DFT results

cubic Y₂O₃ (space group Ia-3, cubic), fluorine-hydrogen pair (F(O)–Hᵢ), charge -1, spin 1/2, about C1 symmetry, nucleus: Y with 6 O at 2.25 to 2.37 Å, 3.74 Å from the atom with the most spin / HSE06 (remark: hardly checked against measurements for such a metal; the orbital term is left out, and may be large; the isotropic part lacks core polarization) / isotropic ⁸⁹Y hyperfine coupling a: -21.5 MHz / axial ⁸⁹Y hyperfine coupling b (A∥ = a + 2b): -2.75 MHz